Calculated properties

| crystal | space group | system | functional | remark | result |
|---|---|---|---|---|---|
| monoclinic Al5Cu7Ti | No. 5 | - | r2SCAN | - | electronic DOS in a window of about ±0.4 eV centered on the Fermi energy 0.339 states/eV per atom |
| monoclinic Pd3Pt4TiSi8 | No. 6 | Ga_Pt defect (site 3 of 4), substitution level 1/8 | PBEsol | - | electronic DOS in a window of about ±0.4 eV centered on the Fermi energy 0.365 states/eV per atom |
| hexagonal AlCuNiZr | No. 187 | Ti_Zr defect (8-fold site), substitution level 1/8 | PBEsol | - | electronic DOS in a window of about ±0.4 eV centered on the Fermi energy 0.579 states/eV per atom |
| orthorhombic PbMg2Ba2Ge | No. 74 | - | r2SCAN | - | electronic DOS in a window of about ±0.4 eV centered on the Fermi energy 0.137 states/eV per atom; Hill shear modulus 22.49 GPa; Hill-averaged Young's modulus 54.72 GPa; E_mix (ref. BaMgPb and BaMgGe, both P4/nmm) 16.76 meV per atom; isotropic Poisson ratio (VRH) 0.217; isotropic aggregate VP 3.430 km/s |
| hexagonal Ni6RhCr | No. 187 | - | HSE06 | - | electronic DOS in a window of about ±0.4 eV centered on the Fermi energy 0.334 states/eV per atom; spin polarization P close to the Fermi level -11.33 %; largest local magnetic moment (spin contribution) 3.640 μ_B |
| monoclinic Ga2Co7La3 | No. 12 | Si_Ga defect, substitution level 1/6 | PBEsol | - | electronic DOS in a window of about ±0.4 eV centered on the Fermi energy 1.156 states/eV per atom; spin polarization P close to the Fermi level -15.50 %; total magnetization of the cell 5.048 μ_B; largest local magnetic moment (spin contribution) 0.820 μ_B |
| tetragonal AuLaN | No. 129 | - | LDA | - | electronic DOS in a window of about ±0.4 eV centered on the Fermi energy 0.343 states/eV per atom |
| Sc2Ru3Sn | P-3m1 | - | PBEsol | - | electronic DOS in a window of about ±0.4 eV centered on the Fermi energy 0.772 states/eV per atom |
| trigonal RuTa2 | No. 164 | Au_Ru defect, substitution level 1/12 | r2SCAN | - | electronic DOS in a window of about ±0.4 eV centered on the Fermi energy 0.503 states/eV per atom |
| monoclinic Al4NbTi | No. 6 | - | HSE06 | - | electronic DOS in a window of about ±0.4 eV centered on the Fermi energy 0.304 states/eV per atom |
| δ-Al3Pd2 | - | Ni_Al defect (11-fold site), substitution level 1/27 | optB86b-vdW | - | electronic DOS in a window of about ±0.4 eV centered on the Fermi energy 0.300 states/eV per atom |
| monoclinic GeSiC3 | No. 8 | V_Ge⁰ defect (site 2 of 2), 50-atom host supercell | TM | - | electronic DOS in a window of about ±0.4 eV centered on the Fermi energy 0.125 states/eV per atom |
| D03 GaFe3 | - | Ge_Fe defect (next to 8 Fe), 16.7% Ge doping | PBEsol+SOC | - | electronic DOS in a window of about ±0.4 eV centered on the Fermi energy 0.945 states/eV per atom; total magnetization of the cell 2.649 μ_B; largest local magnetic moment (spin contribution) 2.279 μ_B; largest absolute orbital contribution to an atom's magnetic moment 0.052 μ_B |
| trigonal Zn2PdF6 | No. 162 | - | r2SCAN+SOC | doubtful: a missing or small moment may come from starting with too little spin, or none | electronic DOS in a window of about ±0.4 eV centered on the Fermi energy 0.572 states/eV per atom |
| orthorhombic ordered TaW0.25Mo0.75 | No. 47 | V_Mo⁰ defect (site 1 of 2), 32-atom host supercell | r2SCAN | - | electronic DOS in a window of about ±0.4 eV centered on the Fermi energy 0.812 states/eV per atom |
| triclinic CdZnZr4O | No. 2 | - | r2SCAN | - | electronic DOS in a window of about ±0.4 eV centered on the Fermi energy 0.733 states/eV per atom; E_mix (ref. Zr4Zn2O and Zr4Cd2O, both C2/m) 18.44 meV per atom |
| monoclinic Ta2Zr3C5 | No. 12 | Hf_Ta defect, substitution level 1/6 | optB88-vdW | - | electronic DOS in a window of about ±0.4 eV centered on the Fermi energy 0.248 states/eV per atom |
| orthorhombic ordered Sn1.25Ge0.25Si1.5C | No. 42 | - | PBEsol | - | electronic DOS in a window of about ±0.4 eV centered on the Fermi energy 0.265 states/eV per atom; E_mix (ref. Ge3Si3C2 and Sn3Si3C2, both Pmm2) 23.68 meV per atom |
| rhombohedral Sc8C3O | No. 166 | - | LDA | - | electronic DOS in a window of about ±0.4 eV centered on the Fermi energy 0.763 states/eV per atom |
| orthorhombic InPd4Sr2As3 | No. 21 | Ca_Sr defect, substitution level 1/6 | r2SCAN | - | electronic DOS in a window of about ±0.4 eV centered on the Fermi energy 0.510 states/eV per atom |
| trigonal AlCo2Si2 | No. 164 | Li_Al defect, 11.1% Li doping | LDA | - | electronic DOS in a window of about ±0.4 eV centered on the Fermi energy 0.403 states/eV per atom |
| orthorhombic Zn5Rh5Sr2 | No. 47 | Na_Sr defect (next to 12 Rh and 6 Zn), substitution level 1/4 | r2SCAN | - | electronic DOS in a window of about ±0.4 eV centered on the Fermi energy 0.589 states/eV per atom |
| Y6RhTe2 | P31m | - | r2SCAN+SOC | - | electronic DOS in a window of about ±0.4 eV centered on the Fermi energy 0.945 states/eV per atom |
| cubic Rh7Mo | No. 225 | Rh_Mo⁰ defect, 32-atom host supercell | HSE06 | - | electronic DOS in a window of about ±0.4 eV centered on the Fermi energy 0.856 states/eV per atom |
| hexagonal InZr4C2S | No. 187 | - | MS0 | - | electronic DOS in a window of about ±0.4 eV centered on the Fermi energy 0.251 states/eV per atom |
| WRh3 | P63/mmc | Ru substituting for W, 1 in 6 | HSE06 | - | electronic DOS in a window of about ±0.4 eV centered on the Fermi energy 0.668 states/eV per atom |
| tetragonal AgAu2 | No. 139 | - | optPBE-vdW | doubtful | electronic DOS in a window of about ±0.4 eV centered on the Fermi energy 0.282 states/eV per atom |
| K2NiF4-type RuSr2O4 | - | Cl_O defect (next to 2 Ru), 25% Cl doping | OFR2 | - | electronic DOS in a window of about ±0.4 eV centered on the Fermi energy 0.535 states/eV per atom |
| tetragonal SnV3 | No. 123 | v_Sn⁰ defect, 32-atom host supercell | HISS | - | electronic DOS in a window of about ±0.4 eV centered on the Fermi energy 0.564 states/eV per atom |
| tetragonal Zn2WTi3 | No. 123 | - | PBEsol | - | electronic DOS in a window of about ±0.4 eV centered on the Fermi energy 0.870 states/eV per atom |
| Pd5Si | Cmcm | Sb substituting for Si, 1 in 6 | r2SCAN | - | electronic DOS in a window of about ±0.4 eV centered on the Fermi energy 0.663 states/eV per atom |
| HfCo5 | F-43m | - | r2SCAN | - | electronic DOS in a window of about ±0.4 eV centered on the Fermi energy 1.039 states/eV per atom; spin polarization P close to the Fermi level -63.82 %; largest local magnetic moment (spin contribution) 1.863 μ_B |